DFT results

formula  functional  separation work [J/m^2]  minimum atom–atom distance between film and substrate [Å]  interface dipole (ID) [eV]
Fm-3m NaH(100) on P4/ncc Sr3SiO5(101)  r2SCAN+rVV10  0.692  2.25  -0.609
NaF(100) with a Nd$_{2}$O$_{3}$(0001) overlayer  r2SCAN+rVV10  0.580  2.31  1.13
Cmcm CsCuO(110) on P63/mmc WSe2(0001)  r2SCAN+rVV10  0.253  3.70  -1.95
SrS$_{2}$(001) with an AlSb(100) overlayer  r2SCAN+rVV10  2.01  2.19  -0.778